- alpha-quartz GeO2 in P3121, Al on Ge's site next to P on Ge's site, in its lowest form at each charge: HSE (remark: the supercell may bias an open shell's anisotropy; not checked against measurements) change in charged-state formation energy at E_F = VBM, q = +1, hydrostatic ΔV/V = -1.5% -26 meV, change in charged-state formation energy at E_F = VBM, q = +1, hydrostatic ΔV/V = +1.5% 25 meV, change in defect formation energy at -2% biaxial strain in the (001) plane for charge state +1, with the Fermi level at the VBM -33 meV, change in defect formation energy at +2% biaxial strain in the (001) plane for charge state +1, with the Fermi level at the VBM 51 meV, E_form(ε = -1%) − E_form(ε = 0), uniaxial σ ∥ [100], q = +1, E_F = E_V, lowest-energy orientation -22 meV, E_form(ε = +1%) − E_form(ε = 0), uniaxial σ ∥ [100], q = +1, E_F = E_V, lowest-energy orientation -2 meV
- monoclinic HfO2 in P21/c, Si on Hf's site next to W on Hf's site, in its lowest form at each charge: HSE (remark: the supercell may bias an open shell's anisotropy; not checked against measurements) change in charged-state formation energy at E_F = VBM, q = +1, hydrostatic ΔV/V = -1.5% -109 meV, change in charged-state formation energy at E_F = VBM, q = +1, hydrostatic ΔV/V = +1.5% 95 meV, change in defect formation energy at -2% biaxial strain in the (001) plane for charge state +1, with the Fermi level at the VBM -472 meV, change in defect formation energy at +2% biaxial strain in the (001) plane for charge state +1, with the Fermi level at the VBM 174 meV, ΔE_f (q = +1, E_F = E_VBM) at -1% strain under uniaxial stress along [100] -26 meV, ΔE_f (q = +1, E_F = E_VBM) at +1% strain under uniaxial stress along [100] 18 meV
- 3C-silicon carbide, aluminum at the silicon position complexed with aluminum at the silicon position, lowest formation energy configuration for each q: HSE (remark: not checked against measurements) change in charged-state formation energy at E_F = VBM, q = -1, hydrostatic ΔV/V = -1.5% 164 meV, change in charged-state formation energy at E_F = VBM, q = -1, hydrostatic ΔV/V = +1.5% -163 meV, change in defect formation energy at -2% biaxial strain in the (001) plane, most favorable orientation, charge state -1, Fermi level at the VBM 61 meV, change in defect formation energy at +2% biaxial strain in the (001) plane, most favorable orientation, charge state -1, Fermi level at the VBM -520 meV, E_form(ε = -1%) − E_form(ε = 0), uniaxial σ ∥ [110], q = -1, E_F = E_V, lowest-energy orientation -77 meV, E_form(ε = +1%) − E_form(ε = 0), uniaxial σ ∥ [110], q = -1, E_F = E_V, lowest-energy orientation -137 meV
- CuAu-I ordered As2GaIn in P-4m2, niobium at the gallium position, ordered alloy, ground-state structure in each charge state: HSE (remark: not checked against measurements) formation energy change ΔE_form of the defect in charge state 0 for a -1.5% hydrostatic change in cell volume 47 meV, formation energy change ΔE_form of the defect in charge state 0 for a +1.5% hydrostatic change in cell volume -44 meV, ΔE_form (-2% biaxial strain, (001) plane, q = 0) 91 meV, ΔE_form (+2% biaxial strain, (001) plane, q = 0) -92 meV, formation-energy shift for charge state 0 at -1% strain under uniaxial stress along [100] of the tetragonal cell 22 meV, formation-energy shift for charge state 0 at +1% strain under uniaxial stress along [100] of the tetragonal cell -23 meV
- HfZrO4 in Pc, Al on Hf's site next to La on Hf's site, an ordered alloy, in its lowest form at each charge: HSE (remark: not checked against measurements) change in charged-state formation energy at E_F = VBM, q = -2, hydrostatic ΔV/V = -1.5% 200 meV, change in charged-state formation energy at E_F = VBM, q = -2, hydrostatic ΔV/V = +1.5% -203 meV, change in defect formation energy at -2% biaxial strain in the (001) plane for charge state -2, with the Fermi level at the VBM 236 meV, change in defect formation energy at +2% biaxial strain in the (001) plane for charge state -2, with the Fermi level at the VBM -351 meV, ΔE_f (q = -2, E_F = E_VBM) at -1% strain under uniaxial stress along [100] -1 meV, ΔE_f (q = -2, E_F = E_VBM) at +1% strain under uniaxial stress along [100] -12 meV
- bixbyite In2O3 in Ia-3, Ga on In's site next to N on O's site, in its lowest form at each charge: HSE (remark: not checked against measurements) change in charged-state formation energy at E_F = VBM, q = +1, hydrostatic ΔV/V = -1.5% -71 meV, change in charged-state formation energy at E_F = VBM, q = +1, hydrostatic ΔV/V = +1.5% 62 meV, change in defect formation energy at -2% biaxial strain in the (001) plane, most favorable orientation, charge state +1, Fermi level at the VBM -291 meV, change in defect formation energy at +2% biaxial strain in the (001) plane, most favorable orientation, charge state +1, Fermi level at the VBM -31 meV, E_form(ε = -1%) − E_form(ε = 0), uniaxial σ ∥ [110], q = +1, E_F = E_V, lowest-energy orientation -94 meV, E_form(ε = +1%) − E_form(ε = 0), uniaxial σ ∥ [110], q = +1, E_F = E_V, lowest-energy orientation -70 meV
- wurtzite GaN in P63mc, Be on Ga's site next to Ca on Ga's site, in its lowest form at each charge: HSE (remark: not checked against measurements) formation energy change ΔE_form of the defect in charge state 0 for a -1.5% hydrostatic change in cell volume 72 meV, formation energy change ΔE_form of the defect in charge state 0 for a +1.5% hydrostatic change in cell volume -83 meV, ΔE_form (-2% biaxial strain, (001) plane, q = 0) 92 meV, ΔE_form (+2% biaxial strain, (001) plane, q = 0) -225 meV, change in defect formation energy at -1% strain under uniaxial stress along [100] for charge state 0, most favorable orientation -54 meV, change in defect formation energy at +1% strain under uniaxial stress along [100] for charge state 0, most favorable orientation -72 meV
- beta-gallium oxide in C2/m, sulfur at the oxygen position complexed with sulfur at the oxygen position, lowest formation energy configuration for each q: HSE (remark: not checked against measurements) change in charged-state formation energy at E_F = VBM, q = +2, hydrostatic ΔV/V = -1.5% 331 meV, change in charged-state formation energy at E_F = VBM, q = +2, hydrostatic ΔV/V = +1.5% -326 meV, change in defect formation energy at -2% biaxial strain in the (001) plane for charge state +2, with the Fermi level at the VBM 382 meV, change in defect formation energy at +2% biaxial strain in the (001) plane for charge state +2, with the Fermi level at the VBM -162 meV, ΔE_f (q = +2, E_F = E_VBM) at -1% strain under uniaxial stress along [100] -7 meV, ΔE_f (q = +2, E_F = E_VBM) at +1% strain under uniaxial stress along [100] 10 meV
- alpha-quartz silica, aluminum at the silicon position complexed with sulfur at the oxygen position, lowest formation energy configuration for each q: HSE (remark: not checked against measurements) change in charged-state formation energy at E_F = VBM, q = -1, hydrostatic ΔV/V = -1.5% 94 meV, change in charged-state formation energy at E_F = VBM, q = -1, hydrostatic ΔV/V = +1.5% -92 meV, change in defect formation energy at -2% biaxial strain in the (001) plane for charge state -1, with the Fermi level at the VBM 254 meV, change in defect formation energy at +2% biaxial strain in the (001) plane for charge state -1, with the Fermi level at the VBM -252 meV, E_form(ε = -1%) − E_form(ε = 0), uniaxial σ ∥ [100], q = -1, E_F = E_V, lowest-energy orientation 34 meV, E_form(ε = +1%) − E_form(ε = 0), uniaxial σ ∥ [100], q = -1, E_F = E_V, lowest-energy orientation -98 meV